Calculated properties

RuRh5 (space group Cmmm) was studied in DFT-PBEsol, where its density of states N(E) averaged over approximately EF ± 0.2 eV equals 1.106 states/eV per atom, its Hill shear modulus equals 185.6 GPa, its E_VRH equals 462.6 GPa, its polycrystalline Poisson's ratio ν (Hill average) equals 0.246, its longitudinal sound velocity vl (polycrystalline) equals 6.601 km/s and its polycrystalline transverse sound velocity equals 3.831 km/s.
Within r2SCAN+SOC, Zr4AuGaN2 (space group P-6m2) is found to have a density of states N(E) averaged over approximately EF ± 0.2 eV of 0.399 states/eV per atom.
MgZnGaAl2 (space group I4mm) was studied in SCAN, where its density of states N(E) averaged over approximately EF ± 0.2 eV equals 0.222 states/eV per atom.
SrGaN (space group P4/nmm) was studied in WC, where its density of states N(E) averaged over approximately EF ± 0.2 eV equals 0.170 states/eV per atom.
KCu4P3 (space group R-3m) was studied in DFT-PBEsol, where its density of states N(E) averaged over approximately EF ± 0.2 eV equals 0.447 states/eV per atom, its Hill shear modulus equals 29.55 GPa, its E_VRH equals 77.73 GPa, its elastic stiffness c11 equals 120.8 GPa, its elastic stiffness c12 equals 65.23 GPa and its elastic stiffness c13 equals 37.35 GPa.
V3TaRu2 (space group P4/mmm) was studied in DFT-HSE06, where its density of states N(E) averaged over approximately EF ± 0.2 eV equals 0.780 states/eV per atom.
V3Cu2 (space group I4/mmm) was studied in mBEEF, where its density of states N(E) averaged over approximately EF ± 0.2 eV equals 0.714 states/eV per atom.
Within DFT-r2SCAN, CuTe (space group P42/mnm) is found to have a density of states N(E) averaged over approximately EF ± 0.2 eV of 0.776 states/eV per atom.